* MgFeSe<sub>2</sub> in Cm, no. 8: PET-OMat-S (machine-learned potential) incompressibility 49 GPa